{"compound": "bond scission of adsorbed CH3C(C)CHC(CH2)CH2 that gives CH3C(C)CC(CH2)CH2* and H* on ruthenium (10-15)", "method": "rev-vdW-DF2", "remark": "this method missed its lab check", "activation energy from the adsorbed reactant [eV]": 0.70}
{"compound": "reaction MoO2(acac)* → MoO(acac)* + O* on Mo(111)", "system": "acac: acetylacetonate", "method": "r²SCAN+rVV10//rev-vdW-DF2", "remark": "the same calculation in rev-vdW-DF2 missed its lab check", "activation energy from the adsorbed reactant [eV]": 0.91}